Simulation summary

PBE0-D3(BJ) predicts that gaseous AlI2 has an Al-I internuclear separation (center-ligand) of 2.493 angstrom, an intrinsic atomic orbital charge on the central Al of 0.34 e and a Bader charge of the central Al atom of 1.42 e.
ωB97X-D3(BJ) gives the complex of Ti(C2H5)I3 with Al(C2H5)2I formed when TiI4 and Al(C2H5)3 exchange ligands in the gas phase (singlet) a distance between the Al and I atoms that become bonded in the reaction of 2.62 angstrom and a Mayer bond order of the Al–I bond formed in the reaction of 0.63.
ωB97X-D3(BJ) predicts that gas-phase ligand exchange between Al(CH3)2Cl and AlI3 to form Al(CH3)ClI and Al(CH3)I2 has a newly formed Al–I bond distance in product 1 of 2.44 angstrom, a BO_Mayer(Al–I) of the new bond in product 1 of 1.22, an Al Hirshfeld charge (first product) of 0.50 e, a length of the newly formed Al–C bond in the second product of 1.93 angstrom, a second-product Mayer bond order for the newly created Al–C bond of 1.14 and a partial atomic charge of aluminum in the second product (Hirshfeld method) of 0.44 e.
ωB97X-D3(BJ) predicts that an intermediate of the gas-phase ligand exchange CuI + AlH3 → CuH + AlH2I (singlet, with both the old and the new bonds) has a distance between the Al and I atoms that become bonded in the reaction of 2.73 angstrom and a Mayer bond order of the Al–I bond formed in the reaction of 0.56.
ωB97X-D3(BJ) predicts that the complex of MoH(O)2I with AlH2I formed when MoO2I2 and AlH3 exchange ligands in the gas phase (singlet) has a distance between the Al and I atoms that become bonded in the reaction of 2.72 angstrom and a Mayer bond order of the Al–I bond formed in the reaction of 0.45.
ωB97X-D3(BJ) gives the gas-phase ligand exchange SiH2I2 + Al(CH3)3 → SiH2ICH3 + Al(CH3)2I a length of the newly formed Al–I bond in the second product of 2.47 angstrom, a second-product Mayer bond order for the newly created Al–I bond of 1.13 and a partial atomic charge of aluminum in the second product (Hirshfeld method) of 0.53 e.